Compound & Symmetry & Case & Functional & Remark & Result \\
\hline
BaMgAg & I4/mmm, tetragonal & - & PBEsol & - & basal-plane ρλ 15.73 10⁻¹⁶ Ω m²; c-axis resistivity–mean free path product 43.01 10⁻¹⁶ Ω m²; Poisson's ratio from the Hill-averaged bulk and shear moduli 0.320; speed of sound (longitudinal, polycrystalline) 2.820 km s⁻¹; shear sound speed (polycrystalline) 1.452 km s⁻¹; θ_D from the mean sound velocity 155.4 K \\
SrNi2Ga3 & P6/mmm, hexagonal & - & PBEsol & - & basal-plane ρλ 10.16 10⁻¹⁶ Ω m²; c-axis resistivity–mean free path product 8.315 10⁻¹⁶ Ω m²; Poisson's ratio from the Hill-averaged bulk and shear moduli 0.294; speed of sound (longitudinal, polycrystalline) 4.746 km s⁻¹; shear sound speed (polycrystalline) 2.565 km s⁻¹; θ_D from the mean sound velocity 335.2 K \\
Au & - & (111)-plane biaxial strain: +3% & LDA & - & basal-plane ρλ 8.478 10⁻¹⁶ Ω m²; c-axis resistivity–mean free path product 8.307 10⁻¹⁶ Ω m²; average in-plane stress (tensile positive) 4.392 GPa \\
RuCuAl4 & R-3m, rhombohedral & - & PBEsol & - & basal-plane ρλ 9.439 10⁻¹⁶ Ω m²; c-axis resistivity–mean free path product 22.89 10⁻¹⁶ Ω m²; Poisson's ratio from the Hill-averaged bulk and shear moduli 0.314; speed of sound (longitudinal, polycrystalline) 6.117 km s⁻¹; shear sound speed (polycrystalline) 3.187 km s⁻¹; θ_D from the mean sound velocity 419.5 K \\
AgGa2Ge & P4/mmm, tetragonal & keeping the MgGa2Ge lattice & r2SCAN & doubtful: it relaxed to a cell whose proportions differ from the given one's by over 8% & basal-plane ρλ 8.095 10⁻¹⁶ Ω m²; c-axis resistivity–mean free path product 7.259 10⁻¹⁶ Ω m² \\
Mg2ZrLi & P4/mmm, tetragonal & keeping the Mg2ZrCu lattice & PBEsol & - & basal-plane ρλ 8.144 10⁻¹⁶ Ω m²; c-axis resistivity–mean free path product 17.54 10⁻¹⁶ Ω m² \\
V2CGe & R3m & - & SG4 & - & basal-plane ρλ 9.697 10⁻¹⁶ Ω m²; c-axis resistivity–mean free path product 13.86 10⁻¹⁶ Ω m²; energy relative to the P63/mmc phase 25.84 meV atom⁻¹ \\
La3GeTe2 & P-3m1, trigonal & - & PBEsol & - & basal-plane ρλ 27.24 10⁻¹⁶ Ω m²; c-axis resistivity–mean free path product 27.55 10⁻¹⁶ Ω m²; Poisson's ratio from the Hill-averaged bulk and shear moduli 0.276; speed of sound (longitudinal, polycrystalline) 3.936 km s⁻¹; shear sound speed (polycrystalline) 2.188 km s⁻¹; θ_D from the mean sound velocity 229.1 K \\